Compound	Space group	System	Functional	Remark	Result
monoclinic LaBiO3	P21/c	-	HSE	-	computed minimum direct band gap 2.848 eV
spinel Mg2GeO4	-	Ge-site Bi, site fraction 1/8	HSE	doubtful: it includes the strain energy of another functional's geometry	substitution energy E_sub 3.8 eV
monoclinic La2Rh2Zn (001)	C2/c	t_film = 3.8 Å	r²SCAN	-	average nearest-neighbor distance ⟨dNN⟩ 2.439 Å; slab thickness between the outermost nuclei 2.770 Å; smallest interatomic separation 2.421 Å
cubic Cs2MnBr6	Fm-3m	-	MACE-MPA-0 (machine-learned potential)	-	V/N 38 Å^3/atom
monoclinic Ba2ZnO3	C2/c	Zn-site B, site fraction 1/4	r²SCAN	-	lattice constant a 5.695 Å; length of lattice vector b 11.52 Å; lattice parameter c 12.55 Å; average nearest-neighbor distance at the 4-coordinate dopant site 1.519 Å; change in cell volume per atom -1.662 %
tetragonal Mg2WRh3	P4/mmm	Mg-site Pb, site fraction 1/8	r²SCAN	-	electronic density of states near the Fermi level (within about 0.4 eV) 0.539 states/eV per atom
tetragonal NiTaO4 (100)	I41md	t_film = 9.8 Å	PBEsol+U	-	maximum spin magnetic moment on a single atom 1.664 μB
tetragonal CaLaZn	I4mm	-	SevenNet-l3i5 (machine-learned potential)	-	incompressibility 22 GPa